Calculated properties

formula	method	remark	result
Fm-3m YP(100) on Pnma PbBi2S4(001)	r²SCAN+rVV10	this method failed a lab check: work of separation	work per unit area to separate the interface into two free surfaces 0.94 J/m^2
bilayer Cu3Se2O6Cl2	r²SCAN+rVV10	-	energy per unit area required to separate the layers 0.288 J/m^2; shear stiffness 23.7 GPa/nm; gap between the layers' outermost nuclei 1.835 Å
cubic ThN(100) on top of hexagonal BeO(10-10)	r²SCAN+rVV10	this method failed a lab check: work of separation	work per unit area to separate the interface into two free surfaces 1.03 J/m^2
L12 ThRh3(110) on top of monoclinic HgCdO2(11-1)	r²SCAN+rVV10	this method failed a lab check: work of separation	work per unit area to separate the interface into two free surfaces 2.82 J/m^2